| formula | symmetry | system | theory | remark | formation energy [eV] |
|---|---|---|---|---|---|
| Ta2MoS5Se | - | neutral Se vacancy in a sheet, 36-atom cell, from the pure elements | r2SCAN | - | 1.97 |
| Zn2Si3O8 | C2/m | neutral zinc monovacancy (VZn), 26-atom supercell, referenced to the pure elements | HSE06 | doubtful: it includes the strain energy of another functional's geometry | 5.96 |
| Na2CS3 | C2/c | neutral sulfur on the carbon site (SC), 36-atom supercell, referenced to the pure elements | r2SCAN | - | -0.11 |
| Ta4CN | C2/m | neutral tantalum monovacancy (VTa) (next to 1 C and 2 N), 36-atom supercell, referenced to the pure elements | HSE06 | doubtful: it includes the strain energy of another functional's geometry | 3.49 |
| Ni4PdTi | F-43m | neutral titanium monovacancy (VTi), 24-atom supercell, referenced to the pure elements | HSE06 | doubtful: it includes the strain energy of another functional's geometry | 5.23 |
| Zr2TiNi4Sb4 | I-42m | neutral Ti-on-Zr antisite, 33-atom cell, from the pure elements | r2SCAN | - | 0.40 |
| Sn2Ni3CuSb | Cm | neutral copper monovacancy (VCu), 35-atom supercell, referenced to the pure elements | PBEsol | - | 0.62 |
| MoNbTa6 | Cmmm | neutral carbon interstitial defect (C_{i}), 32-atom supercell, referenced to the pure elements | rev-vdW-DF2 | doubtful: it includes the strain energy of another functional's geometry | -1.10 |
| Mg4RbSb3 | R-3m | neutral magnesium monovacancy (VMg) (4-fold site), 32-atom supercell, referenced to the pure elements | HSE06 | doubtful: it includes the strain energy of another functional's geometry | 2.40 |
| AlIn3Sc4N8 | Pm | neutral aluminum on the indium site (AlIn) (site 1 of 3), 32-atom supercell, referenced to the pure elements | HSE06 | doubtful: it includes the strain energy of another functional's geometry | -2.45 |
| RhW3B3 | Cmcm | neutral boron self-interstitial (B_{i}), 42-atom supercell, referenced to the pure elements | PBEsol | - | 3.27 |
| Co7Hf4Ge3Si3 | R3m | neutral hafnium monovacancy (VHf) (12-fold site), 34-atom supercell, referenced to the pure elements | HSE06 | doubtful: it includes the strain energy of another functional's geometry | 3.36 |